Calculated properties

G0W0@ωB97X-D3(BJ)//ωB97X-D3(BJ) run on gaseous AlH(NHtBu), name: (tert-butylamido)hydridoaluminium (remark: not checked against measurements) finished: electron binding energy of occupied level 7, numbered downward from the highest with degenerate levels taken together = 13.2 eV, electron binding energy of occupied level 8, numbered downward from the highest with degenerate levels taken together = 13.4 eV, electron binding energy of occupied level 9, numbered downward from the highest with degenerate levels taken together = 13.5 eV, electron binding energy of occupied level 10, numbered downward from the highest with degenerate levels taken together = 14.0 eV, electron binding energy of occupied level 11, numbered downward from the highest with degenerate levels taken together = 14.5 eV, electron binding energy of occupied level 12, numbered downward from the highest with degenerate levels taken together = 15.4 eV
G0W0@ωB97X-D3(BJ)//ωB97X-D3(BJ) run on gaseous RuCp(dmpd), name: (cyclopentadienyl)(2,4-dimethylpentadienyl)ruthenium (remark: not checked against measurements) finished: electron binding energy of occupied level 7, numbered downward from the highest with degenerate levels taken together = 10.0 eV, electron binding energy of occupied level 8, numbered downward from the highest with degenerate levels taken together = 10.9 eV, electron binding energy of occupied level 9, numbered downward from the highest with degenerate levels taken together = 11.9 eV, electron binding energy of occupied level 10, numbered downward from the highest with degenerate levels taken together = 12.6 eV, electron binding energy of occupied level 11, numbered downward from the highest with degenerate levels taken together = 13.0 eV, electron binding energy of occupied level 12, numbered downward from the highest with degenerate levels taken together = 13.1 eV
G0W0@ωB97X-D3(BJ)//ωB97X-D3(BJ) run on gaseous GeF4(PH3), name: tetrafluoro(phosphine)germanium finished: electron binding energy of occupied level 7, numbered downward from the highest with degenerate levels taken together = 17.1 eV, electron binding energy of occupied level 8, numbered downward from the highest with degenerate levels taken together = 17.2 eV
G0W0@ωB97X-D3(BJ)//ωB97X-D3(BJ) run on gaseous Ti(SH)3, name: tris(sulfanyl)titanium (remark: not checked against measurements) finished: electron binding energy of occupied level 7, numbered downward from the highest with degenerate levels taken together = 14.3 eV, electron binding energy of occupied level 8, numbered downward from the highest with degenerate levels taken together = 22.1 eV
G0W0@ωB97X-D3(BJ)//ωB97X-D3(BJ) run on gaseous Hf(NMe2)3(OEt), name: tris(dimethylamido)(ethoxo)hafnium (remark: not checked against measurements) finished: electron binding energy of occupied level 7, numbered downward from the highest with degenerate levels taken together = 13.6 eV, electron binding energy of occupied level 8, numbered downward from the highest with degenerate levels taken together = 14.1 eV, electron binding energy of occupied level 9, numbered downward from the highest with degenerate levels taken together = 14.8 eV, electron binding energy of occupied level 10, numbered downward from the highest with degenerate levels taken together = 15.2 eV, electron binding energy of occupied level 11, numbered downward from the highest with degenerate levels taken together = 15.3 eV, electron binding energy of occupied level 12, numbered downward from the highest with degenerate levels taken together = 15.5 eV
G0W0@ωB97X-D3(BJ)//ωB97X-D3(BJ) run on gaseous SiCl3(NHtBu), name: (tert-butylamino)trichlorosilane finished: electron binding energy of occupied level 7, numbered downward from the highest with degenerate levels taken together = 12.6 eV, electron binding energy of occupied level 8, numbered downward from the highest with degenerate levels taken together = 13.6 eV, electron binding energy of occupied level 9, numbered downward from the highest with degenerate levels taken together = 13.9 eV, electron binding energy of occupied level 10, numbered downward from the highest with degenerate levels taken together = 14.2 eV, electron binding energy of occupied level 11, numbered downward from the highest with degenerate levels taken together = 14.5 eV, electron binding energy of occupied level 12, numbered downward from the highest with degenerate levels taken together = 15.0 eV
G0W0@ωB97X-D3(BJ)//ωB97X-D3(BJ) run on gaseous MoCpH, name: (cyclopentadienyl)hydridomolybdenum (remark: not checked against measurements; a ground state's spin is unsure) finished: electron binding energy of occupied level 7, numbered downward from the highest with degenerate levels taken together = 10.0 eV, electron binding energy of occupied level 8, numbered downward from the highest with degenerate levels taken together = 10.2 eV, electron binding energy of occupied level 9, numbered downward from the highest with degenerate levels taken together = 13.5 eV, electron binding energy of occupied level 10, numbered downward from the highest with degenerate levels taken together = 13.5 eV, electron binding energy of occupied level 11, numbered downward from the highest with degenerate levels taken together = 14.3 eV, electron binding energy of occupied level 12, numbered downward from the highest with degenerate levels taken together = 18.0 eV
G0W0@ωB97X-D3(BJ)//ωB97X-D3(BJ) run on gaseous SiPh(OMe)3, name: trimethoxy(phenyl)silane finished: electron binding energy of occupied level 7, numbered downward from the highest with degenerate levels taken together = 12.2 eV, electron binding energy of occupied level 8, numbered downward from the highest with degenerate levels taken together = 12.4 eV, electron binding energy of occupied level 9, numbered downward from the highest with degenerate levels taken together = 12.6 eV, electron binding energy of occupied level 10, numbered downward from the highest with degenerate levels taken together = 13.8 eV, electron binding energy of occupied level 11, numbered downward from the highest with degenerate levels taken together = 14.4 eV, electron binding energy of occupied level 12, numbered downward from the highest with degenerate levels taken together = 15.0 eV